formula  case  method  remark  result
theta-alumina  aluminum monovacancy, 4-fold O-coordinated Al site, mean distance 1.77 Å, total magnetic moment 3 μB for q = 0 and 2 μB for q = -1  DFT (r2SCAN)  the spin is unsure; such energies were too low in their lab check  Eem^vert (e⁻ capture, initial q = 0) 4.09 eV; vertical optical ionization energy, hole to the valence band, initial charge state 0 1.48 eV
baddeleyite-type hafnium oxide  defect pair of hydrogen at an interstitial site and a tantalum-for-hafnium substitution, net magnetization 0 μB (q = +2), 1 μB (q = +1), metastable geometry for q = +1  hybrid DFT (HSE06)  one charge is never the lowest (negative U); the pair isn't bound at some charges; such energies were too low in their lab check  Eem^vert (e⁻ capture, initial q = +2) 0.48 eV; E_abs for electron photoemission to the conduction band from q = +1 (vertical) 2.24 eV